DFT results

LaNiGe2 (space group Cmcm), (001) surface, 8.4 Å film by DFT-r2SCAN → ⟨d$_{NN}$⟩ 2.564 Å, extent of the slab's atomic coordinates along the surface normal 6.524 Å, shortest interatomic contact 2.318 Å
Mg2SSe (space group Pmmn), (100) surface, 3.8 Å film by DFT-r2SCAN → ⟨d$_{NN}$⟩ 2.399 Å, extent of the slab's atomic coordinates along the surface normal 2.432 Å, shortest interatomic contact 2.361 Å
Ga$_2$Cu$_3$Mg (space group P6$_3$/mmc, no. 194), (10$\bar{1}$0) facet, film thickness 10.8 Å by DFT-r2SCAN → ⟨d$_{NN}$⟩ 2.509 Å, extent of the slab's atomic coordinates along the surface normal 9.795 Å, shortest interatomic contact 2.412 Å
BaBF5 (space group Pmn21), (100) surface, 5.0 Å film by DFT-HSE06 → ⟨d$_{NN}$⟩ 1.730 Å, extent of the slab's atomic coordinates along the surface normal 4.456 Å, shortest interatomic contact 1.380 Å
ZrSc$_2$N$_3$ (space group Immm, no. 71), (001) facet, film thickness 4.8 Å by DFT-r2SCAN → ⟨d$_{NN}$⟩ 2.202 Å, extent of the slab's atomic coordinates along the surface normal 3.058 Å, shortest interatomic contact 2.189 Å
Pd$_7$Fe$_5$ (space group C2/m, no. 12), (100) facet, film thickness 19.8 Å by DFT-r2SCAN → ⟨d$_{NN}$⟩ 2.571 Å, extent of the slab's atomic coordinates along the surface normal 18.99 Å, shortest interatomic contact 2.497 Å
Al$_8$W$_3$, thin (100)-oriented layer, t$_{film}$ ≈ 13 Å, surface ∥ parent {320}_tet, Ti replacing the outermost Al by DFT-PBEsol → ⟨d$_{NN}$⟩ 2.643 Å, thickness excluding van der Waals radii 12.92 Å, distance from a substituent to the closest unsubstituted atom of the slab 2.672 Å
MoWSSe$_3$ (space group Pmc2$_1$, no. 26), two-dimensional crystal, number of layers: 3 by HSE06+D3 → ⟨d$_{NN}$⟩ 2.446 Å, thickness excluding van der Waals radii 16.44 Å, average interlayer distance d 6.537 Å